Computed values

- ordered PdGe0.5Si0.5(010) surface (space group Pmc21), 12.3 Å film: PBEsol density of states within about 0.2 eV of the Fermi energy 0.469 states/eV per atom
- 1H-CaAlSi(11-20) surface (space group P-6m2), 8.4 Å film: PBE density of states within about 0.2 eV of the Fermi energy 0.526 states/eV per atom
- orthorhombic PdSi(001) surface, 12.2 Å film: LDA density of states within about 0.2 eV of the Fermi energy 0.400 states/eV per atom
- NaHfGa8(010) surface (space group C2/m), 6.7 Å film: PBEsol density of states within about 0.2 eV of the Fermi energy 0.472 states/eV per atom